{"formula": "amorphous form of InGaZnO4", "case": "O atom (bonded to 2 In and 1 Ga; 3.44 Å from the defect) at interstitial H (charge -1; as H on metal; nearest metals Zn at 1.7 Å, Ga at 1.7 Å, Ga at 3.1 Å, In at 3.4 Å and In at 3.4 Å)", "xc": "r2SCAN", "remark": "such values missed their lab check; a learned potential made the glass; usually not the lowest form at this charge; includes a lasting rearrangement of the glass", "¹⁷O quadrupole coupling constant (C_Q) [MHz]": 5.65, "electric field gradient asymmetry parameter": 0.22}